First-principles data

Task: estimate the LAK + Landauer transport result for the Σ11 (995)/(-3 -3 13)[1-10] asymmetric tilt grain boundary in fcc Al (remark: the same calculation in r2SCAN missed its lab check; a lower structure may exist).
Answer: specific resistance 0.418 fΩ m², mean electron reflection probability (incident from the (995) grain) 35.1 %, mean electron reflection probability (incident from the (-3 -3 13) grain) 38.4 % and Landauer conductance per area 0.8792 ×10¹⁵ S/m²

Q: What does RPBE//rev-vdW-DF2 give for MoO(NH)Cl4 adsorbed on Mo/N-terminated β-Mo2N(001) (remark: the same calculation in rev-vdW-DF2 missed its lab check)?
A: The formation energy (against Mo(s), HCl(g), NH3(g), H2O(g) and H2(g)) is -2.73 eV.

Q: What does scalar-relativistic r2SCAN give for the F + As system (two neutral atoms in free space) (lowest unrestricted SCF solution located)?
A: The net number of unpaired spins (0.45 Å apart) is 2, the net number of unpaired spins (0.5 Å apart) is 2, the net number of unpaired spins (0.6 Å apart) is 0.00, the net number of unpaired spins (0.7 Å apart) is 2, the net number of unpaired spins (0.8 Å apart) is 2 and the net number of unpaired spins (0.9 Å apart) is 2.

Q: What does PBEsol + Landauer transport give for the planar fault in RuAl (CsCl prototype, starting configuration 1/2[1 -1 1](1 1 0) APB, resulting shift ≈ [0.63 -0.63 0.5]) (remark: the same calculation in r2SCAN missed its lab check on pure metals' clean boundaries; it slid to another displacement vector as it relaxed)?
A: The specific resistance is 1.57 fΩ m², the mean electron reflection probability is 68.2 % and the Landauer conductance per area is 0.4347 ×10¹⁵ S/m².

Q: What does optB86b-vdW on r2SCAN geometries give for a titanium substitutional on zirconium in zirconium nitride (ZrN) (space group Fm-3m) (element-rich limits at μi = μi(pure element) or where a vacancy formation energy reaches zero, other compounds neglected) (remark: not checked against measurements)?
A: The solution energy (Zr-rich, Ti from bulk Ti) is 0.04 eV and the solution energy (N-rich, Ti from bulk Ti) is -2.78 eV.

Q: What does r2SCAN on HSE06 geometries give for ruthenium at an interstitial site in diamond cubic silicon (space group Fd-3m) (charge -1, spin 1/2, about D2d symmetry, nucleus: Si with 4 Si at 2.31 to 2.35 Å, 4.75 Å from the atom with the most spin, mean of 4 alike) (remark: the isotropic part lacks core polarization)?
A: The isotropic ²⁹Si hyperfine coupling a is 4.37 MHz and the axial ²⁹Si hyperfine coupling b (A∥ = a + 2b) is -0.08 MHz.

Q: What does optB88-vdW//r2SCAN+rVV10 give for tricarbonyl(trimethylenemethane)ruthenium adsorbed on a full inhibitor layer of (tert-butyl)(dimethylamino)dimethylsilane (bound by SiMe2(tBu)(NMe2) + H* → SiC6H15* + C2H7N; 2.1 per nm²), less one molecule per cell, on amorphous SiO₂ with 4.1 OH/nm² (simulation cell cross-section 1.45 nm²) (remark: not checked against measurements; one patch of a glass that a learned potential made; the slab has a lower form)?
A: The molecular adsorption energy (negative if bound) is -0.88 eV.

Task: estimate the RPBE//rev-vdW-DF2 result for the reaction Pt(CH₃)₃* → Pt(CH₃)₂* + CH₃* on Si-terminated PtSi(011) (axes b < a < c) (remark: this method puts whole depositions too far uphill; a pose with a barely broken bond is lower).
Answer: reaction energy (each species adsorbed separately) -1.74 eV

Q: What does PBE0-D3(BJ)//ωB97X-D3(BJ) give for the product-side complex on the gas-phase silylation pathway from WBr₅ + Si₂H₆ to W(SiH₃)Br₄ + SiH₃Br (doublet spin state) (remark: not checked against measurements; strong spin-orbit coupling is left out)?
A: The enthalpy at 298 K relative to the separated reactants is -46.8 kJ/mol.

Q: What does PBEsol on HSE06 geometries give for O on N's site next to a vacancy of Ga in wurtzite GaN (space group P63mc) (charge +1, spin 3/2, about Cs symmetry, nucleus: N with 3 Ga at 1.93 to 1.94 Å, with the most spin, mean of 3 alike) (remark: a state with opposed spins is lower; the ground state is unsure)?
A: The isotropic ¹⁴N hyperfine coupling a is 7.73 MHz, the axial ¹⁴N hyperfine coupling b (A∥ = a + 2b) is 10.3 MHz, the quadrupole coupling eQVzz/h of ¹⁴N is 2.87 MHz and the net spin on the atom (in its Voronoi cell) is 0.703 electrons.

Task: estimate the rev-vdW-DF2 result for 1,3-dimethylimidazol-2-ylidene adsorbed on bare Mo(110) (molecular adsorption, coverage 0.89 nm⁻²).
Answer: shortest bond from adsorbate C to surface Mo 2.12 Å

Q: What does RPBE give for a single Co adatom on Co(0001) with 25% of the surface-layer atoms replaced by In (remark: the same calculation in r2SCAN+rVV10 missed its lab check on metal adatoms; the added element's arrangement is assumed; one such structure, met by chance)?
A: The adsorption energy from the free atom, once it has entered or rearranged the surface is -4.321 eV.